DFT results

Q: What does r2SCAN+rVV10 give for K3PaU2As6 in C2/m?
A: The average volume per atom is 29.3 A^3/atom.

Task: estimate the r²SCAN result for calcium platinum boride (CaPt6B2) in P6/mmm.
Answer: average volume per atom 16.3 A^3/atom

Task: estimate the r²SCAN result for Ti3C2P in P6_3/mmc.
Answer: average volume per atom 11.8 A^3/atom

Task: estimate the r²SCAN result for intermetallic ScCrRh4Al2 in P4/mmm.
Answer: average volume per atom 14.2 A^3/atom

Task: estimate the r²SCAN result for intermetallic CaCu5In7 in Imm2.
Answer: average volume per atom 18.8 A^3/atom

Task: estimate the r2SCAN+rVV10 result for cesium potassium calcium arsenide (CsKCa2As2) in P4mm.
Answer: average volume per atom 34.7 A^3/atom

Task: estimate the r²SCAN result for intermetallic Mn3Pd4Ag in Pmmm.
Answer: average volume per atom 15.1 A^3/atom

Q: What does r²SCAN give for ZrSiSb in P4/nmm?
A: The average volume per atom is 20.4 A^3/atom.